Crystal; Symmetry; System; Method; Remark; Change in the relaxed work of separation per Ti atom (its segregation energy from the crystal to the new surface, negative if it embrittles) [eV]; Relative change in the relaxed work of separation (from the pure crystal's) [%]; Relaxed work of separation (both faces together) [J/m²]
Si; No. 227; brittle cleavage along a (111) sheet of Ti solutes occupying Si lattice sites, titanium sheet concentration 1.95/nm², equivalent to 1 in every 4 primitive planar cells, neutral supercell, split at an interlayer distance of 2.36 Å; r2SCAN+rVV10 on r2SCAN geometries; "not checked against measurements; may depend on the slab's thickness; less certain, as the guest may lift the face's reconstruction"; -1.78; -16.8; 2.74